Calculated properties

Q: What does r²SCAN give for Mg₂CuGa₈ [P4/mmm]?
A: The CIE L* is 93, the redness (a*) is 1, the color parameter b* is 0.00 and the CIE 1976 a,b chroma is 1.

Task: estimate the r²SCAN result for Mg7Ag2Ga [P3m1].
Answer: CIE L* 89, redness (a*) 0.00, color parameter b* -3 and CIE 1976 a,b chroma 3